Calculated properties

| formula | system | theory | remark | result |
|---|---|---|---|---|
| α-cristobalite SiO2(101) with 4.9 single silanols per nm² | reaction O-WF5* + glycol → O-WF4(OCH2CH2OH)* + HF (co-reactant's ligand exchange; following O-H* + WF6 → O-WF5* + HF; the grafted W is bonded to one O of the surface), 1.63 nm² cell | HSE06-D3(BJ)//r²SCAN+rVV10 with a ωB97M-V cluster correction | r2SCAN+rVV10 missed its lab check on barriers | Ea (from the adsorbed state) 0.92 eV; TS energy relative to isolated reactants -0.15 eV; Ea,rev (from adsorbed products) 0.84 eV |
| (0001) surface of β-Si₃N₄ covered by 6.0 NH₂ and 6.0 NH per nm² | reaction N-Si(SiCl3)Cl2* + N2H4 → N-Si(SiCl3)Cl(NHNH2)* + HCl (co-reactant's ligand exchange; following N-H* + Si2Cl6 → N-Si(SiCl3)Cl2* + HCl; the grafted Si is bonded to one NH of the surface; SiCl3 = trichlorosilyl), 1.50 nm² surface cell | ωB97M-V//r²SCAN+rVV10 with a CCSD(T) cluster correction | r2SCAN+rVV10 missed its lab check on barriers; a higher saddle may lie on the way | activation barrier from the adsorbed state 0.85 eV; ETS relative to separated reactants 0.13 eV; activation energy of the reverse reaction starting from the adsorbed products 0.70 eV; max(Ej − Ei) over all states i and later states j of the reaction path, including the desorbed state 1.03 eV |
| (100) silicon with a 2×1 dimer reconstruction and every dimer atom singly H-terminated | etch step H2O2(g) → H2O (near the surface, with no covalent bond to it) + O (on the site's neighbour Si and a further Si), with the surface's Si-Si and As-Si parted (the first reaction of H2O2 near the Si-Si back bond of (*Si)2(*SiH)SiH; doped with As; As in place of a subsurface Si, two bonds from the site), 1.18 nm² surface cell | RPBE//r²SCAN+rVV10 | r2SCAN+rVV10 missed its lab check on barriers; a state is metallic, and so sensitive to the k-mesh; another bond may react more easily; for very heavy doping, and the dopant's effect is uncertain by about 0.1 eV | energy barrier from the adsorbed reactants to the transition state 0.16 eV; TS energy relative to isolated reactants 0.30 eV; activation energy of the reverse reaction 3.86 eV; ΔE‡_overall (maximum of Ej − Ei with state j after state i) 0.30 eV |
| Si0.5Ge0.5(100), with OH on each dimer's Si and H on its Ge, on alternate sides of the row | reaction O-H* + Ti(NMe2)4 → O-Ti(NMe2)3* + HNMe2 (first ligand exchange), 1.22 nm² cell | HSE06-D3(BJ)//r²SCAN+rVV10 | r2SCAN+rVV10 missed its lab check on barriers; one random arrangement of the alloy | activation barrier from the adsorbed state 0.07 eV; ETS relative to separated reactants -0.93 eV; activation energy of the reverse reaction starting from the adsorbed products 0.85 eV; max(Ej − Ei) over all states i and later states j of the reaction path, including the desorbed state 0.19 eV |
| non-crystalline InGaZnO₄ with 6.9 surface OH per nm² | reaction O-H* + O-WCl4* → (O)2WCl3* + HCl (later ligand exchange; following O-H* + WCl5 → O-WCl4* + HCl; the grafted W is bonded to one O and one OH of the surface), 1.16 nm² surface cell | HSE06-D3(BJ)//r²SCAN+rVV10 | r2SCAN+rVV10 missed its lab check on barriers; its electronic state is in doubt; may be largely strain; one patch of a glass that a learned potential made; other bonds change too; the initial surface has a lower form; the reference surface relaxed to a lower form; the saddle covers only part of the step; the starting fragment isn't quite the equation's | activation energy 0.45 eV |
| (100) germanium with a 2×1 dimer reconstruction and every dimer atom singly H-terminated | etch step (*Ge)2(*GeH)GeBr + HCl(g) → (*Ge)2GeBrCl + *GeH2 (HCl breaking the Ge-Ge dimer bond), 1.28 nm² surface cell | r²SCAN+rVV10 | this method missed its lab check on barriers; a lower path may exist | energy barrier from the adsorbed reactants to the transition state 1.49 eV; TS energy relative to isolated reactants 1.23 eV; activation energy of the reverse reaction 1.15 eV |
| La₂Si₂O₇ in the amorphous state | reaction Si-O + HF → Si-F + H-O of one molecule with one Si-O bond, one 1.64 Å bond screened for low product energy, nearest neighbours 4 O for the attacked Si and 1 Si plus 2 La for the leaving O, whose remaining bonds lie 96° and 108° from this one | PBE0-D3(BJ) on r²SCAN+rVV10 geometries | barely checked against measurements; a learned potential made the glass; other bonds change too; probably about 0.2 eV too low, to judge by coupled cluster on molecules; the search is unsure in glasses with a metal; the highest of 2 saddles; includes the molecule's move from another atom, where it may react more easily; a higher saddle may lie on the way | activation energy relative to the molecule's lowest-energy state next to the bond 1.16 eV |
| adsorbate-free zinc-blende ZnS(110) surface | etch step SOCl2(g) → Cl (on 1 Zn) + SOCl (on 1 S) (SOCl2 breaking its S-Cl bond), 1.22 nm² surface cell | RPBE//r²SCAN+rVV10 | not checked against measurements; the saddle may be that of another motion | intrinsic activation energy (relative to the adsorbed reactant) 0.30 eV; transition state energy with respect to the separated reactants 0.53 eV; Ea,rev -0.04 eV; maximum energy climb along the reaction path, from any state to a later one 0.56 eV |
| hydroxylated anatase TiO2(001), with 4.7 terminal OH per nm² | reaction O-H* + SiH(NMe2)3 → O-SiH(NMe2)2* + HNMe2 (first ligand exchange), 1.28 nm² cell | r²SCAN+rVV10 | this method missed its lab check on barriers; a barrierless path may exist; a higher saddle may lie on the way; a lower path may exist; the saddle covers only a later part of the step | E_act, measured from the start of the reaction coordinate 0.38 eV; ETS relative to separated reactants -0.77 eV |
| ZrF₄ (amorphous) | ligand transfer F* + AlCl(CH3)2 → Cl* + AlF(CH3)2, which hands Cl to a top Zr atom (originally bonded to 6 F), 1.39 nm² surface cell | r²SCAN+rVV10 | this method missed its lab check on barriers; a higher saddle may lie on the way; a lower path may exist; one site of one small amorphous model | intrinsic activation energy (relative to the adsorbed reactant) 0.53 eV; transition state energy with respect to the separated reactants -1.11 eV; Ea,rev (from the adsorbed products) 0.46 eV |
| diamond(100)(2×1) with each dimer atom capped by one H | etch step (*C)2(*CH)CH + H(g) → (*C)(*CH)CH2 + *C• (H• breaking the C-C back bond), 1.01 nm² surface cell | RPBE//r²SCAN+rVV10 | r2SCAN+rVV10 missed its lab check on barriers; semilocal DFT tends to lower or remove radicals' barriers | intrinsic activation energy (relative to the adsorbed reactant) 1.59 eV; transition state energy with respect to the separated reactants 1.67 eV; Ea,rev 0.85 eV; maximum energy climb along the reaction path, from any state to a later one 1.67 eV |
| adsorbate-free Ge(001)-(2×1) | reaction Ge2H6(g) → Ge2H5* + H* (dissociative adsorption; Ge2H5 goes to the Sn atom and H to the Ge atom) at neighbouring atoms of two dimers in one row (bare Ge and bare Sn), 2.56 nm² surface cell | rev-vdW-DF2//r²SCAN+rVV10 | r2SCAN+rVV10 missed its lab check on barriers | activation barrier from the adsorbed state 0.58 eV; ETS relative to separated reactants 0.09 eV; reverse reaction barrier 1.19 eV; overall barrier height, largest energy difference between any state and a later, higher one 0.58 eV |